First-principles data

crystal  space group  system  method  result
MoTa2CN2  Pm  -  HSE12s  density of states N(E) averaged over approximately E_F ± 0.4 eV 0.150 states/eV per atom
L12 Al3Ti  -  (111) surface plane, 11.4 Å thick film  PET-OMat-S (machine-learned potential)  surface energy 1.03 J/m^2
MoCs2OCl5  I4mm  (100) surface plane, 7.2 Å thick film  r2SCAN meta-GGA  surface energy 0.11 J/m^2
ZnCuLa2Si2  P-6m2  neutral lanthanum monovacancy, cell size N_atoms = 24  AM05  density of states N(E) averaged over approximately E_F ± 0.4 eV 0.568 states/eV per atom
CuPt4La2Si3  C222  germanium substituting for silicon (5-fold site), 1 in every 9 substituted  N12  density of states N(E) averaged over approximately E_F ± 0.4 eV 0.559 states/eV per atom
Li2PbGeS3Se  Cm  (010) surface, 18.4 Å film  EV93  E_vac − E_VBM 4.88 eV
B3NPAs  Cm  (010) surface plane, 7.4 Å thick film  r2SCAN meta-GGA  electron affinity χ 4.22 eV
CsNiC2N2Br  I4/mmm  neutral N vacancy, 28-atom cell, from the pure elements  r2SCAN+rVV10  defect formation energy 5.18 eV